{"compound": "ordered Sc₀.₅In₀.₂₅Al₀.₂₅N", "space_group": "Pmmm, #47", "system": "(001)-plane biaxial strain: +1.5%", "method": "GW (G0W0 from PBE)", "theoretical smallest direct gap [eV]": 1.682}
{"compound": "calcium palladium arsenide (CaPd₂As₂)", "space_group": "I4/mmm, #139", "system": "-4.5% (001) biaxial strain, out-of-plane dimension fixed", "method": "r2SCAN", "mean distance to the nearest neighbour [Å]": 2.562, "shortest distance from Ca to its first shell of neighbours [Å]": 3.138, "longest distance from Ca to its first shell of neighbours [Å]": 3.281}
{"compound": "Hf2S3Se", "space_group": "P3m1", "system": "-3% biaxial strain in the (0001) plane", "method": "PBE+D3(BJ)", "strain normal to the (0001) plane [%]": 1.081}
{"compound": "Si₃C₅", "system": "nanosheet, ε_biax = +1.6% in plane", "method": "PBEsol", "remark": "doubtful", "ionization energy [eV]": 4.92}
{"compound": "Au-In compound Au₂In", "space_group": "I4/mmm, #139", "system": "constrained to the Au₂Al lattice", "method": "r2SCAN", "density of states within about 0.2 eV of the Fermi level [states/eV per atom]": 0.223, "mean Fermi velocity [10⁵ m/s]": 13.11}
{"compound": "hexagonal manganese telluride", "system": "ferromagnetic order", "measured": "MnTe (hexagonal, P63/mmc): density 6 g/cm³ (298 K); MnTe (α, NiAs type, P63/mmc): a = 4.147, c = 6.71 Å (298 K)", "method": "PBE", "lattice constant a [Å]": 4.223, "lattice constant c [Å]": 5.912, "density [g/cm³]": 6.639, "mean distance to the nearest neighbour [Å]": 2.851}
{"compound": "strontium tin titanium oxide (SrSnTi₂O₆)", "space_group": "P4/mmm, #123", "method": "LDA", "remark": "doubtful: it includes the strain energy of another functional's geometry", "formation energy [eV per atom]": -3.15}
{"compound": "YbSiCO", "space_group": "P3m1, #156", "system": "constrained to the EuSiCO lattice", "method": "PBEsol", "density of states within about 0.2 eV of the Fermi level [states/eV per atom]": 0.737}